Simulation summary

ordered GaTe₀.₅Se₀.₅, 2D slab by PBE → length of lattice vector a 3.980 Å, mean nearest-neighbour distance 2.537 Å, out-of-plane distance between the outermost atoms 4.912 Å, minimum distance from Se to its nearest neighbors 2.549 Å, longest Se–X distance (X = first-shell neighbor) 2.549 Å
bismuth ruthenium aluminum oxide (Bi₂RuAlO₆) (P4/mmm, tetragonal), under 8 GPa pressure by PBE → length of lattice vector a 3.838 Å, length of lattice vector c 7.717 Å, mass density 9.380 g/cm³, mean nearest-neighbour distance 2.047 Å, ⟨d_NN⟩ (Ru site, 6-fold coordination) 1.947 Å
BaBi2HfO6 (R32), at 6 GPa by PBEsol → length of lattice vector a 6.114 Å, length of lattice vector c 14.36 Å, mass density 8.889 g/cm³, mean nearest-neighbour distance 2.131 Å, ⟨d_NN⟩ (Bi site, 6-fold coordination) 2.307 Å
ordered MgGe₀.₅Si₀.₅N₂ (I4̄, tetragonal) by PBEsol → length of lattice vector a 4.653 Å, length of lattice vector c 8.250 Å, mass density 3.818 g/cm³, mean nearest-neighbour distance 1.855 Å, minimum distance from N to its nearest neighbors 1.758 Å, longest N–X distance (X = first-shell neighbor) 2.096 Å